Calculated properties

According to LAK ΔSCF on r²SCAN geometries, an O atom (of a hydroxyl; neighbours Zn at 2.00 Å (which has 4 O), In at 2.32 Å (6 O), In at 2.46 Å (6 O); H at 0.969 Å; 0.97 Å from the defect) at an O vacancy holding two H (charge +2; as one H on metal and a hydroxyl; the missing O was bonded to 1 In and 2 Zn; nearest metals Zn at 1.7 Å, In at 2.1 Å, Zn at 2.5 Å, In at 3.4 Å and In at 3.5 Å) in In-Zn-O in the amorphous phase (In:Zn at. ratio 2:1) (remark: a learned potential made the glass; without the cell's charged background, about 0.2 eV higher per unit of positive charge) has a core-level O 1s binding-energy shift (relative to its element's mean in the defect-free film) of 2.24 eV.

At the ωB97X-D3(BJ) level, VOCl3 + SiCl3 → VOCl2 + SiCl4 (abstraction, gas phase) shows a Hirshfeld charge on the V in the first product of 0.57 e, a Si-Cl distance (new bond in the second product) of 2.02 Å, a Si-Cl Mayer bond order (new bond in the second product) of 1.25 and a Hirshfeld charge on the Si in the second product of 0.34 e.